Simulation summary

Cd$_4$CoIrBa$_2$ (Amm2) | SevenNet-l3i5 (machine-learned potential) (remark: without LO-TO splitting) | top optical phonon 153 cm⁻¹
Ag$_7$Co (I4/mmm) | DFT-LDA | net moment 0.00 μB per atom
Nb$_2$PtTe$_6$ (C2/m) | r2SCAN meta-GGA | density of states within about 0.2 eV of the Fermi level 0.492 states/eV per atom
In$_5$N$_3$As$_2$ (I4/mmm) | PET-OMAD-S (machine-learned potential) | volume 17.5 Å³ per atom
CdCr2VO6 (R3), +3% uniaxial strain along [11-20] | HSEsol | calculated band gap 2.25 eV
NbAg$_3$S$_2$Se$_2$ (Cmm2) | r2SCAN meta-GGA | hole mass (harmonic mean over directions) 0.709 m_e | shear modulus (Hill average) 11.11 GPa | Young's modulus (Hill average) 28.81 GPa | Poisson's ratio (Hill average) 0.297 | longitudinal speed of sound in a polycrystal 2.879 km/s
Ag5PO4Te (P4/nmm) | MACE-MPA-0 (machine-learned potential) | volume 17.0 Å³ per atom
WTa$_2$SiC$_4$ (P3m1) | RPA@r²SCAN | energy of formation 0.18 eV per atom